Q: What does ωB97M-V/SMD//B3LYP-D4 with no outer waters give for the monocation [Cr(H₃SiO₄)(OH)(H₂O)₄]⁺ in water solution (octahedral, quartet, ligand bound by 1 O, protonated at O ×3; ligand, in any protonation state: silicate)?
A: The Cr–O(ligand) Wiberg bond index is 0.56, the Cr-OH bond order (Wiberg) is 0.61, the lowest Cr–OH2 Wiberg bond index is 0.25 and the max Wiberg BO for Cr–aqua bonds is 0.33.